DFT-HSE06 gives a neutral vacancy on the strontium sublattice in SrFeRhAs2 (I-4m2) (supercell size: 25 atoms, reference: pure elements) (remark: doubtful: it includes the strain energy of another functional's geometry) an E_f of 2.74 eV.